Simulation summary

r2SCAN+SOC predicts that electrons in the conduction band of hydrated lime-II has a Seebeck coefficient at 600 K (doping 1e+18 per cm³) of -492 μV/K, a Seebeck coefficient at 600 K (doping 1e+19 per cm³) of -297 μV/K and a Seebeck coefficient at 600 K (doping 1e+20 per cm³) of -123 μV/K.
r2SCAN+SOC gives electrons in Bi3O3S (R-3) (remark: The undoped crystal's own electrons and holes change the coefficient by 10 μV/K or more up to 10²¹ per cm³ at 300 K, up to 10²¹ at 600 K and up to 10²¹ at 900 K, and the second set's often at heavier doping and lower temperature too. Those values, of which some even have their sign reversed, hang on the overlap, and on giving electrons and holes the same relaxation time. r2SCAN can close a real gap. HSE06 gives these bands no gap) a Seebeck coefficient at 600 K (doping 1e+18 per cm³) of 4 μV/K, a Seebeck coefficient at 600 K (doping 1e+19 per cm³) of 4 μV/K, a Seebeck coefficient at 600 K (doping 1e+20 per cm³) of 3 μV/K and a Seebeck coefficient at 600 K (doping 1e+21 per cm³) of -7 μV/K.
HSE06+SOC predicts that electrons in the conduction band of Ag2SeSnTe2 (Cmc21, orthorhombic) has a Seebeck coefficient at 600 K (doping 1e+18 per cm³) of -262 μV/K, a Seebeck coefficient at 600 K (doping 1e+19 per cm³) of -121 μV/K and a Seebeck coefficient at 600 K (doping 1e+20 per cm³) of -79 μV/K.
HSE06+SOC predicts that electrons in the conduction band of dolomite calcium magnesium carbonate has a Seebeck coefficient at 600 K (doping 1e+18 per cm³) of -679 μV/K, a Seebeck coefficient at 600 K (doping 1e+19 per cm³) of -481 μV/K, a Seebeck coefficient at 600 K (doping 1e+20 per cm³) of -286 μV/K and a Seebeck coefficient at 600 K (doping 1e+21 per cm³) of -120 μV/K.
HSE06 hybrid DFT predicts that p-type carriers in double perovskite NdO6Sr2Ta (remark: The holes are so heavy that they may hop rather than move in bands, which the calculation assumes) has a Seebeck coefficient at 600 K (doping 1e+18 per cm³) of 839 μV/K, a Seebeck coefficient at 600 K (doping 1e+19 per cm³) of 641 μV/K, a Seebeck coefficient at 600 K (doping 1e+20 per cm³) of 442 μV/K and a Seebeck coefficient at 600 K (doping 1e+21 per cm³) of 244 μV/K.
r2SCAN+SOC gives p-type carriers in K2CdCr2O8·2H2O (P-1, triclinic) a Seebeck coefficient at 600 K (doping 1e+18 per cm³) of 727 μV/K, a Seebeck coefficient at 600 K (doping 1e+19 per cm³) of 528 μV/K, a Seebeck coefficient at 600 K (doping 1e+20 per cm³) of 331 μV/K and a Seebeck coefficient at 600 K (doping 1e+21 per cm³) of 144 μV/K.
r2SCAN+SOC predicts that electrons in the conduction band of langasite-type Ga5La3O14Zr has a Seebeck coefficient at 600 K (doping 1e+18 per cm³) of -487 μV/K, a Seebeck coefficient at 600 K (doping 1e+19 per cm³) of -292 μV/K and a Seebeck coefficient at 600 K (doping 1e+20 per cm³) of -120 μV/K.
r2SCAN+SOC gives electrons in the conduction band of AlHfIrRu (F-43m, cubic) (remark: The undoped crystal's own electrons and holes change the coefficient by 10 μV/K or more up to 10¹⁹ per cm³ at 300 K, up to 10²⁰ at 600 K and up to 10²⁰ at 900 K, and the second set's often at heavier doping and lower temperature too. Those values hang on the gap, and on giving electrons and holes the same relaxation time. HSE06 gives these bands a gap of 0.49 eV) a Seebeck coefficient at 600 K (doping 1e+18 per cm³) of -32 μV/K, a Seebeck coefficient at 600 K (doping 1e+19 per cm³) of -70 μV/K, a Seebeck coefficient at 600 K (doping 1e+20 per cm³) of -220 μV/K and a Seebeck coefficient at 600 K (doping 1e+21 per cm³) of -103 μV/K.
r2SCAN+SOC predicts that electrons in Yb4Mg3H14 (P-62m) (remark: The undoped crystal's own electrons and holes change the coefficient by 10 μV/K or more up to 10¹⁸ per cm³ at 300 K, up to 10²⁰ at 600 K and up to 10²⁰ at 900 K, and the second set's often at heavier doping and lower temperature too. Those values hang on the gap, and on giving electrons and holes the same relaxation time. r2SCAN usually makes a gap too narrow. HSE06 gives these bands a gap of 1.83 eV) has a Seebeck coefficient at 600 K (doping 1e+18 per cm³) of -336 μV/K, a Seebeck coefficient at 600 K (doping 1e+19 per cm³) of -332 μV/K, a Seebeck coefficient at 600 K (doping 1e+20 per cm³) of -284 μV/K and a Seebeck coefficient at 600 K (doping 1e+21 per cm³) of -129 μV/K.
r2SCAN+SOC gives electrons in LiMg2Ga (Fm-3m) (remark: The undoped crystal's own electrons and holes change the coefficient by 10 μV/K or more up to 10²¹ per cm³ at 300 K, up to 10²¹ at 600 K and up to 10²¹ at 900 K, and the second set's often at heavier doping and lower temperature too. Those values hang on the overlap, and on giving electrons and holes the same relaxation time. r2SCAN can close a real gap. HSE06 gives these bands no gap) a Seebeck coefficient at 600 K (doping 1e+18 per cm³) of -2 μV/K, a Seebeck coefficient at 600 K (doping 1e+19 per cm³) of -2 μV/K, a Seebeck coefficient at 600 K (doping 1e+20 per cm³) of -3 μV/K and a Seebeck coefficient at 600 K (doping 1e+21 per cm³) of -9 μV/K.
r2SCAN+SOC predicts that electrons in Cd3SiO5 (P4/nmm) has a Seebeck coefficient at 600 K (doping 1e+18 per cm³) of -421 μV/K, a Seebeck coefficient at 600 K (doping 1e+19 per cm³) of -229 μV/K and a Seebeck coefficient at 600 K (doping 1e+20 per cm³) of -79 μV/K.
HSE06+SOC gives holes in BaB2Se6 (Cmce) a Seebeck coefficient at 600 K (doping 1e+18 per cm³) of 578 μV/K, a Seebeck coefficient at 600 K (doping 1e+19 per cm³) of 381 μV/K, a Seebeck coefficient at 600 K (doping 1e+20 per cm³) of 202 μV/K and a Seebeck coefficient at 600 K (doping 1e+21 per cm³) of 77 μV/K.
r2SCAN+SOC gives p-type carriers in KP2S6Sb (P21, monoclinic) a Seebeck coefficient at 600 K (doping 1e+18 per cm³) of 709 μV/K, a Seebeck coefficient at 600 K (doping 1e+19 per cm³) of 511 μV/K, a Seebeck coefficient at 600 K (doping 1e+20 per cm³) of 318 μV/K and a Seebeck coefficient at 600 K (doping 1e+21 per cm³) of 150 μV/K.
r2SCAN+SOC predicts that electrons in the conduction band of rhodium triantimonide (RhSb3) (Im-3, cubic) (remark: The undoped crystal's own electrons and holes change the coefficient by 10 μV/K or more up to 10¹⁹ per cm³ at 300 K, up to 10²⁰ at 600 K and up to 10²⁰ at 900 K, and the second set's often at heavier doping and lower temperature too. Those values, of which some even have their sign reversed, hang on the gap, and on giving electrons and holes the same relaxation time. HSE06 gives these bands a gap of 0.09 eV) has a Seebeck coefficient at 600 K (doping 1e+18 per cm³) of 25 μV/K, a Seebeck coefficient at 600 K (doping 1e+19 per cm³) of -62 μV/K, a Seebeck coefficient at 600 K (doping 1e+20 per cm³) of -241 μV/K and a Seebeck coefficient at 600 K (doping 1e+21 per cm³) of -113 μV/K.
HSE06+SOC gives electrons in the conduction band of strontium tellurite (SrTeO3) (P21/c, monoclinic) a Seebeck coefficient at 600 K (doping 1e+18 per cm³) of -642 μV/K, a Seebeck coefficient at 600 K (doping 1e+19 per cm³) of -444 μV/K, a Seebeck coefficient at 600 K (doping 1e+20 per cm³) of -249 μV/K and a Seebeck coefficient at 600 K (doping 1e+21 per cm³) of -83 μV/K.
HSE06+SOC predicts that p-type carriers in lithium tetrahydroborate (LiBH4) (Pnma, orthorhombic) has a Seebeck coefficient at 600 K (doping 1e+18 per cm³) of 816 μV/K, a Seebeck coefficient at 600 K (doping 1e+19 per cm³) of 618 μV/K, a Seebeck coefficient at 600 K (doping 1e+20 per cm³) of 422 μV/K and a Seebeck coefficient at 600 K (doping 1e+21 per cm³) of 239 μV/K.
HSE06+SOC gives electrons in the conduction band of PbS3Zr (Pnma, orthorhombic) a Seebeck coefficient at 600 K (doping 1e+18 per cm³) of -688 μV/K, a Seebeck coefficient at 600 K (doping 1e+19 per cm³) of -490 μV/K, a Seebeck coefficient at 600 K (doping 1e+20 per cm³) of -293 μV/K and a Seebeck coefficient at 600 K (doping 1e+21 per cm³) of -102 μV/K.
HSE06+SOC gives electrons in the conduction band of La2O5Ti (Pnma, orthorhombic) a Seebeck coefficient at 600 K (doping 1e+18 per cm³) of -722 μV/K, a Seebeck coefficient at 600 K (doping 1e+19 per cm³) of -524 μV/K, a Seebeck coefficient at 600 K (doping 1e+20 per cm³) of -326 μV/K and a Seebeck coefficient at 600 K (doping 1e+21 per cm³) of -136 μV/K.
r2SCAN+SOC predicts that electrons in the conduction band of TaTc (Pm-3m, cubic) (remark: The undoped crystal's own electrons and holes change the coefficient by 10 μV/K or more up to 10²¹ per cm³ at 300 K, up to 10²¹ at 600 K and up to 10²¹ at 900 K, and the second set's often at heavier doping and lower temperature too. Those values, of which some even have their sign reversed, hang on the overlap, and on giving electrons and holes the same relaxation time. HSE06 gives these bands no gap) has a Seebeck coefficient at 600 K (doping 1e+18 per cm³) of 6 μV/K, a Seebeck coefficient at 600 K (doping 1e+19 per cm³) of 6 μV/K, a Seebeck coefficient at 600 K (doping 1e+20 per cm³) of 6 μV/K and a Seebeck coefficient at 600 K (doping 1e+21 per cm³) of 5 μV/K.
r2SCAN+SOC predicts that p-type carriers in CaCu2S2 (P-3m1, trigonal) has a Seebeck coefficient at 600 K (doping 1e+18 per cm³) of 684 μV/K, a Seebeck coefficient at 600 K (doping 1e+19 per cm³) of 486 μV/K, a Seebeck coefficient at 600 K (doping 1e+20 per cm³) of 296 μV/K and a Seebeck coefficient at 600 K (doping 1e+21 per cm³) of 136 μV/K.
HSE06+SOC gives p-type carriers in Cd2MgO3 (Cmc21, orthorhombic) a Seebeck coefficient at 600 K (doping 1e+18 per cm³) of 795 μV/K, a Seebeck coefficient at 600 K (doping 1e+19 per cm³) of 596 μV/K, a Seebeck coefficient at 600 K (doping 1e+20 per cm³) of 400 μV/K and a Seebeck coefficient at 600 K (doping 1e+21 per cm³) of 217 μV/K.
r2SCAN+SOC predicts that p-type carriers in o-phosphorus(V) oxide (remark: The holes are so heavy that they may hop rather than move in bands, which the calculation assumes) has a Seebeck coefficient at 600 K (doping 1e+18 per cm³) of 864 μV/K, a Seebeck coefficient at 600 K (doping 1e+19 per cm³) of 665 μV/K, a Seebeck coefficient at 600 K (doping 1e+20 per cm³) of 467 μV/K and a Seebeck coefficient at 600 K (doping 1e+21 per cm³) of 272 μV/K.
r2SCAN+SOC predicts that p-type carriers in AgBaLaSTe2 (Cmcm, orthorhombic) has a Seebeck coefficient at 600 K (doping 1e+18 per cm³) of 611 μV/K, a Seebeck coefficient at 600 K (doping 1e+19 per cm³) of 414 μV/K, a Seebeck coefficient at 600 K (doping 1e+20 per cm³) of 224 μV/K and a Seebeck coefficient at 600 K (doping 1e+21 per cm³) of 84 μV/K.
HSE06+SOC gives electrons in Ga(IO3)3 (P63) a Seebeck coefficient at 600 K (doping 1e+18 per cm³) of -676 μV/K, a Seebeck coefficient at 600 K (doping 1e+19 per cm³) of -478 μV/K, a Seebeck coefficient at 600 K (doping 1e+20 per cm³) of -282 μV/K and a Seebeck coefficient at 600 K (doping 1e+21 per cm³) of -96 μV/K.
r2SCAN+SOC predicts that p-type carriers in AsRhTe (P213, cubic) (remark: The undoped crystal's own electrons and holes change the coefficient by 10 μV/K or more up to 10¹⁸ per cm³ at 600 K and up to 10¹⁹ at 900 K, and the second set's often at heavier doping and lower temperature too. Those values hang on the gap, and on giving electrons and holes the same relaxation time. r2SCAN usually makes a gap too narrow. HSE06 gives these bands a gap of 0.96 eV) has a Seebeck coefficient at 600 K (doping 1e+18 per cm³) of 578 μV/K, a Seebeck coefficient at 600 K (doping 1e+19 per cm³) of 441 μV/K, a Seebeck coefficient at 600 K (doping 1e+20 per cm³) of 252 μV/K and a Seebeck coefficient at 600 K (doping 1e+21 per cm³) of 98 μV/K.
HSE06+SOC gives electrons in cubic GeTe (Fm-3m) a Seebeck coefficient at 600 K (doping 1e+18 per cm³) of -59 μV/K, a Seebeck coefficient at 600 K (doping 1e+19 per cm³) of -355 μV/K, a Seebeck coefficient at 600 K (doping 1e+20 per cm³) of -218 μV/K and a Seebeck coefficient at 600 K (doping 1e+21 per cm³) of -109 μV/K.
r2SCAN+SOC predicts that holes in TiNbSbO6 (P-1) has a Seebeck coefficient at 600 K (doping 1e+18 per cm³) of 674 μV/K, a Seebeck coefficient at 600 K (doping 1e+19 per cm³) of 476 μV/K, a Seebeck coefficient at 600 K (doping 1e+20 per cm³) of 280 μV/K and a Seebeck coefficient at 600 K (doping 1e+21 per cm³) of 103 μV/K.
r2SCAN+SOC gives p-type carriers in BABF (BaAl(BO3)F2) (P63/m, hexagonal) (remark: The holes are so heavy that they may hop rather than move in bands, which the calculation assumes) a Seebeck coefficient at 600 K (doping 1e+18 per cm³) of 850 μV/K, a Seebeck coefficient at 600 K (doping 1e+19 per cm³) of 651 μV/K, a Seebeck coefficient at 600 K (doping 1e+20 per cm³) of 453 μV/K and a Seebeck coefficient at 600 K (doping 1e+21 per cm³) of 253 μV/K.
HSE06+SOC predicts that electrons in the conduction band of melilite-type Ge2OS6Sr2Zn has a Seebeck coefficient at 600 K (doping 1e+18 per cm³) of -441 μV/K, a Seebeck coefficient at 600 K (doping 1e+19 per cm³) of -252 μV/K and a Seebeck coefficient at 600 K (doping 1e+20 per cm³) of -121 μV/K.
r2SCAN+SOC predicts that holes in Rb2GeS3 (C2/m) has a Seebeck coefficient at 600 K (doping 1e+18 per cm³) of 762 μV/K, a Seebeck coefficient at 600 K (doping 1e+19 per cm³) of 564 μV/K, a Seebeck coefficient at 600 K (doping 1e+20 per cm³) of 367 μV/K and a Seebeck coefficient at 600 K (doping 1e+21 per cm³) of 182 μV/K.
HSE06+SOC gives electrons in the conduction band of Ba3SeTe2 (P-3m1, trigonal) a Seebeck coefficient at 600 K (doping 1e+18 per cm³) of -578 μV/K, a Seebeck coefficient at 600 K (doping 1e+19 per cm³) of -381 μV/K, a Seebeck coefficient at 600 K (doping 1e+20 per cm³) of -193 μV/K and a Seebeck coefficient at 600 K (doping 1e+21 per cm³) of -55 μV/K.
HSE06+SOC predicts that electrons in the conduction band of 1T-titanium diselenide (P-3m1, trigonal) has a Seebeck coefficient at 600 K (doping 1e+18 per cm³) of -17 μV/K, a Seebeck coefficient at 600 K (doping 1e+19 per cm³) of -19 μV/K, a Seebeck coefficient at 600 K (doping 1e+20 per cm³) of -36 μV/K and a Seebeck coefficient at 600 K (doping 1e+21 per cm³) of -81 μV/K.